First-principles data

When a (001) film of ZrMnGe (about 14 Å thick (on the ordered crystal's own axes), with Hf for the outermost Zr) is calculated with PBEsol, the density of states within about 0.2 eV of the Fermi energy is 0.787 states/eV per atom, the spin polarization near E_F is 11.99 % and the maximum atom-resolved spin moment is 1.160 μB. When silver incorporated on the silicon sublattice (AgSi) in A15 trichromium silicide (1 out of 8) is calculated with r2SCAN+rVV10, the density of states within about 0.4 eV of the Fermi energy is 0.652 states/eV per atom. We ran HSE06 on copper incorporated on the palladium sublattice (CuPd) in Y2PdGa (P21/m) (1 out of 8) and found that its substitution energy E_sub is 1.54 eV. We ran PET-OMat-S (machine-learned potential) on Fe2Co2Ni (I4mm) and found that its lowest zone-center optical phonon frequency (negative if imaginary) is 101.6 1/cm. We ran r2SCAN on bismuth incorporated on the tellurium sublattice (BiTe) (6-fold site) in AgTeO3 (P21/m) (1 out of 8) (remark: doubtful) and found that its substitution energy E_sub is 1.42 eV. When a neutral missing titanium atom (VTi) in HfTiN2 (I41/amd) (periodic cell with 32 atoms) is calculated with OFR2, the density of states within about 0.4 eV of the Fermi energy is 0.356 states/eV per atom. When MgAgAs-type TiPtGe is calculated with PBEsol+DMFT, the largest long-lived d-shell local moment in the paramagnetic state is 0.028 μB and the largest unscreened (instantaneous) d-shell local moment is 1.574 μB. When CsCl-type AlY is calculated with r2SCAN, the density of states within about 0.2 eV of the Fermi energy is 0.308 states/eV per atom and the ⟨v_F⟩ is 6.061 10⁵ m/s. When WMo2Ru3 (P-6m2) is calculated with r2SCAN, the volume per atom is 14.6 Å³ per atom. We ran HSE06 on the (10-11) surface of Ir4Rh (R-3m) (9.3 Å film) (remark: doubtful: it includes the strain energy of another functional's geometry) and found that its specific surface energy is 3.18 J/m^2. We ran SevenNet-l3i5 (machine-learned potential) on Cu2Al2SeTe3 (C2) and found that its shear modulus (VRH average) is 22.70 GPa, its isotropic Young's modulus in the Voigt–Reuss–Hill (VRH) scheme is 59.53 GPa and its ν_H is 0.311. When the (100) surface of Ca2Au2Zn (P4/mbm) (11.0 Å film) is calculated with HSE06 (remark: doubtful), the density of states within about 0.2 eV of the Fermi energy is 0.315 states/eV per atom.